When Fm-3m PbF2(110) on Pn-3m Cu2O(110) is calculated with r²SCAN+rVV10 with HSE06 band edges, the valence offset (film less substrate) is -2.44 eV and the conduction offset (film less substrate) is 1.03 eV.
When Co$_2$AlSi$_2$(0001)/Na$_2$S(111) is calculated with r²SCAN+rVV10 (remark: this method failed a lab check: work of separation), the work of separation is 0.398 J/m².
When Zr(10-11)/Gd$_2$BiO$_2$(103), fit 2 is calculated with r²SCAN+rVV10, the work of separation is 2.27 J/m², the shortest distance across is 2.04 Å and the contact potential is -0.0522 eV.
We ran r²SCAN+rVV10 on RuAs$_2$(001)/cubic HfO$_2$(111), fit 2 and found that its work of separation is 0.951 J/m², its shortest distance across is 1.94 Å and its interface dipole is 0.488 eV.
When Zr$_5$GaSn$_3$ (P6$_3$/mcm) is calculated with r2SCAN, the formation energy is -0.72 eV/atom.
When In0.125Al0.5625Ga0.3125N/GaN on ZnO(10−10) is calculated with HSE06 + spin-orbit coupling, the electron barrier from the first layer into the second is -0.201 eV, the calculated first layer's gap is 3.56 eV and the calculated second layer's gap is 3.05 eV.
We ran HSE06 with r²SCAN's spin-orbit shift on the 2D heterostructure SnS$_2$/ZnPS$_3$ and found that its calculated lower sheet's gap is 3.43 eV and its calculated upper sheet's gap is 2.46 eV.
We ran r²SCAN+rVV10 on I4/mcm V5Si3(100) on Im-3m W(110) and found that its work of separation is 5.04 J/m², its shortest distance across is 2.39 Å and its contact potential is -1.19 eV.
When trigonal GeO$_2$(10-11)/LiTa$_3$O$_8$(110) is calculated with r²SCAN+rVV10, the work of separation is 0.900 J/m², the shortest distance across is 1.75 Å and the interface dipole is -1.01 eV.
When Ca(110)/Cu$_2$SiSe$_3$(010) is calculated with r²SCAN+rVV10, the shortest distance across is 2.82 Å and the interface dipole is -1.29 eV.
We ran r²SCAN+rVV10 on P63/mmc Ti(0001) on I4/m Ba2CaWO6(101) (remark: this method failed a lab check: work of separation) and found that its work of separation is 1.52 J/m².
When Pd$_3$Te$_2$(110)/Y$_2$C(10-14) is calculated with r²SCAN+rVV10, the work of separation is 2.86 J/m², the shortest distance across is 2.15 Å and the contact potential is 2.10 eV.
When CoGa$_3$(100)/InP(110) is calculated with r²SCAN+rVV10, the shortest distance across is 2.32 Å and the interface dipole is -0.348 eV.
We ran r²SCAN with HSE06 band edges on CaPb on amorphous Al2O3 (remark: a learned potential made the glass; doubtful) and found that its hole barrier is 5.01 eV.
When Ni$_3$Sn$_4$(001)/Mg$_3$NF$_3$(100) is calculated with r²SCAN+rVV10 (remark: this method failed a lab check: work of separation), the work of separation is 0.678 J/m².
We ran r²SCAN with HSE06 band edges on the NiGa–InP(001) interface (remark: this method failed a lab check: a barrier's change between two contacts on one III–V crystal; this method failed a lab check: a barrier's change between two nitrides or other such compounds on Si or Ge) and found that its electron barrier is 0.430 eV and its hole barrier is 0.906 eV.
We ran r²SCAN+rVV10 with HSE06 band edges on an Y$_2$GeO$_5$(10-1)/SrIn$_2$P$_2$(0001) heterostructure and found that its valence offset (film less substrate) is -3.92 eV and its conduction offset (film less substrate) is 0.944 eV.
We ran r²SCAN+rVV10 on BaB$_2$Se$_6$(001)/TbNiSb(110) and found that its work of separation is 1.16 J/m², its shortest distance across is 2.39 Å and its interface dipole is 0.895 eV.
We ran r²SCAN+rVV10 on CuSe$_2$(010)/TaO$_2$(100) and found that its work of separation is 1.34 J/m², its shortest distance across is 2.35 Å and its contact potential is 0.456 eV.
We ran r²SCAN+rVV10 on Gd$_2$BiO$_2$(001)/cubic CdSe(100) and found that its shortest distance across is 2.94 Å and its interface dipole is 0.0305 eV.
We ran r²SCAN+rVV10 on I41md NbAs(101) on Fm-3m HfO2(111) (remark: this method failed a lab check: work of separation) and found that its work of separation is 1.37 J/m².
When Na$_3$OCl(100)/AlInP$_2$(100) [zincblende (110)], fit 2 is calculated with r²SCAN+rVV10, the work of separation is 1.31 J/m², the shortest distance across is 1.72 Å and the interface dipole is -2.09 eV.
When Hf$_2$Ge(211)/Cu(110), fit 4 is calculated with r²SCAN+rVV10, the work of separation is 3.29 J/m², the shortest distance across is 2.27 Å and the contact potential is -0.285 eV.
We ran r²SCAN+rVV10 with HSE06 band edges on P212121 Rb2S5(001) on F-43m ZnSe(110) and found that its valence offset (film less substrate) is 0.120 eV and its conduction offset (film less substrate) is 0.535 eV.
We ran r²SCAN+rVV10 with HSE06 band edges on a KYS$_2$(10-14)/NaCl(100) heterostructure and found that its valence offset (film less substrate) is 2.22 eV and its conduction offset (film less substrate) is -1.21 eV.
We ran r²SCAN+rVV10 on P4/mbm Ta3B2(111) on R3m InSe(0001) and found that its shortest distance across is 1.99 Å and its interface dipole is -0.881 eV.
When a CaZrO$_3$(010)/CsPbCl$_3$(100) heterostructure is calculated with r²SCAN+rVV10 with HSE06 band edges, the valence offset (film less substrate) is -2.61 eV and the conduction offset (film less substrate) is 1.47 eV.
When hexagonal Si$_3$N$_4$(0001)/YCuS$_2$(001) is calculated with r²SCAN+rVV10, the work of separation is 0.764 J/m², the shortest distance across is 1.92 Å and the interface dipole is 1.37 eV.
We ran r²SCAN+rVV10 on CaC$_4$O$_4$ (I4$_1$/amd) and found that its formation energy is -1.24 eV/atom.
When P42/mnm RuO2(101) on P-62m CaAgAs(10-10) is calculated with r²SCAN+rVV10, the shortest distance across is 2.14 Å and the interface dipole is 1.42 eV.
When TmIn$_3$(100) on cubic GeTe(100) is calculated with r²SCAN+rVV10 with HSE06 band edges (remark: this method failed a lab check: a barrier's change between two metals on one substrate; 4f levels left out), the electron barrier is 0.178 eV and the hole barrier is 0.104 eV.
When 1L MoS$_2$/Y(0001) is calculated with r²SCAN+rVV10 with HSE06 band edges (remark: this method failed a lab check: a barrier's change between two contacts, against spectra), the electron barrier is 0.536 eV and the hole barrier is 1.54 eV.